Calculated properties

amorphous In-Zn oxide (In:Zn = 2:1), In atom (neighbours O at 2.12, 2.12, 2.16, 2.17, 2.18 and 2.26 Å; nearest metal In at 3.10 Å), defect-free, quenched sample 4
functional: HSE06 ΔSCF on r²SCAN geometries
remark: not checked against measurements; a learned potential made the glass
In 3d core-level binding energy shift relative to the In average in the defect-free film: -0.32 eV

zinc-blende GaP (F-43m), P on Ga's site, charge -1, spin 1/2, about C3v symmetry, nucleus: P with 3 P at 2.29 to 2.30 Å, part of the defect and with the most spin
functional: DD-PBE0 on HSE06 geometries
atomic spin population (Voronoi partitioning): 0.282 electrons